First-principles data

compound & symmetry & system & method & result \\
\hline
Hf2Ti6CN3 & C2/m & -4.5% uniaxial strain along [100] & r2SCAN meta-GGA & density of states within about 0.4 eV of the Fermi level 0.498 states/eV per atom; energy relative to the unstrained cell 18.87 meV/atom; uniaxial stress, positive in tension -10.32 GPa \\
NbTe$_{4}$W & Pmn2$_{1}$ & +2.4% biaxial strain in the (100) plane, other dimensions held & PBE+D3(BJ) & density of states within about 0.4 eV of the Fermi level 0.401 states/eV per atom; mean in-plane stress, positive in tension 2.845 GPa \\
MoRe$_2$O$_9$ & P4/mmm, no. 123 & - & DFT-LDA & density of states within about 0.4 eV of the Fermi level 0.162 states/eV per atom \\
NiPtFeCr & Pmm2, no. 25 & +1.5% biaxial strain in the (100) plane & r2SCAN meta-GGA & density of states within about 0.4 eV of the Fermi level 0.800 states/eV per atom; spin polarisation near the Fermi level -3.13 %; largest spin moment on one atom 3.193 μB; energy relative to the unstrained cell 6.252 meV/atom; mean in-plane stress, positive in tension 5.345 GPa \\
Ti$_4$HfS$_3$Se$_7$ & P3m1, no. 156 & -2.4% biaxial strain in the (0001) plane & r²SCAN+D3(BJ) & density of states within about 0.4 eV of the Fermi level 0.203 states/eV per atom; energy relative to the unstrained cell 13.26 meV/atom; mean in-plane stress, positive in tension -3.913 GPa \\
In$_2$Pd$_8$Se & P4/mmm, no. 123 & - & AM05 & density of states within about 0.4 eV of the Fermi level 0.353 states/eV per atom \\
HfTaMoC3 & C2/c & - & vdW-DF-cx & density of states within about 0.4 eV of the Fermi level 0.389 states/eV per atom; energy relative to the Imm2 order 0.733 meV/atom \\
Mo$_2$HfN$_3$ & P$\bar{6}$m2, no. 187 & - & DFT (PBE) & density of states within about 0.4 eV of the Fermi level 0.399 states/eV per atom \\